We ran PBE+D3(BJ) on InAlN2 [P3m1] (-1% biaxial strain in the (0001) plane) and found that its strain energy is 2.583 meV/atom and its average in-plane stress (tensile positive) is -3.248 GPa.
We ran DFT-PBEsol on trigonal AuNiPdSn [P3m1] (under biaxial strain of -3% in the (11-20) plane) (remark: doubtful) and found that its strain energy is 10.71 meV/atom.
When monoclinic Sn2Ge3Te5 [C2/m] (applied [100]–[010] shear of +3.6%) is calculated with MACE-MPA-0 (machine-learned potential), the strain energy is 6.006 meV/atom and the tangential stress is 1.825 GPa.
When tetragonal BaSrTi2O6 [P4mm] (under biaxial strain of +0.8% in the (001) plane) is calculated with PET-MAD-S 1.6+D3(BJ) (machine-learned potential), the strain energy is 1.599 meV/atom and the average in-plane stress (tensile positive) is 2.572 GPa.